DFT-LDA predicts that Vac_Al[0] (14-fold site) in RuRh2Al3 (space group P4/mmm) (24-atom supercell, elemental reference states) (remark: doubtful: it includes the strain energy of another functional's geometry) has a defect formation energy of 4.46 eV. rev-vdW-DF2 gives Vac_Ru[0] (8-fold site) in Sc4Ru3Ga (space group R-3m) (32-atom supercell, elemental reference states) (remark: doubtful: it includes the strain energy of another functional's geometry) a defect formation energy of 1.59 eV. r2SCAN meta-GGA gives Vac_Nb[0] in Nb2RuSi2 (space group C2/m) (30-atom supercell, elemental reference states) a defect formation energy of 3.08 eV. MACE-MPA-0 (machine-learned potential) predicts that Vac_Sc[0] (12-fold site) in Sc3CoIn2 (space group P4/mmm) (24-atom supercell, elemental reference states) has a defect formation energy of 1.45 eV. DFT (PBEsol) gives Vac_S[0] (site 2 of 2) in orthorhombic BaCu2S2 (40-atom supercell, elemental reference states) a defect formation energy of 3.32 eV. DFT (PBEsol) gives Vac_U[0] in U2N2S (space group P-3m1) (30-atom supercell, elemental reference states) a defect formation energy of 4.43 eV. r2SCAN meta-GGA gives Vac_Ge[0] in a sheet of NbGeTe4 (36-atom supercell, elemental reference states) (remark: doubtful: it includes the strain energy of another functional's geometry) a defect formation energy of 0.21 eV. OFR2 gives Va_Cr[0] in VWCr2 (space group Fm-3m) (32-atom supercell, elemental reference states) a defect formation energy of 2.97 eV. DFT-LDA predicts that a neutral C vacancy (site 1 of 9) in Ge5Si2C9 (space group Pm) (32-atom cell, from the pure elements) (remark: doubtful: it includes the strain energy of another functional's geometry) has a defect formation energy of 0.30 eV. PET-OMat-S (machine-learned potential) gives Va_Cr[0] (site 2 of 3) in Ta3VCr7Al (space group P3m1) (36-atom supercell, elemental reference states) a defect formation energy of 2.62 eV. DFT-LDA predicts that a neutral Zn vacancy (site 1 of 4) in CaSc2Zn9 (space group C2/m) (36-atom cell, from the pure elements) (remark: doubtful: it includes the strain energy of another functional's geometry) has a defect formation energy of 2.31 eV. r2SCAN+SOC predicts that Vac_Ru[0] (next to 9 Al, 1 Ni and 4 Ru) in Ru3NiAl6 (space group Amm2) (30-atom supercell, elemental reference states) (remark: doubtful: it includes the strain energy of another functional's geometry) has a defect formation energy of 2.18 eV.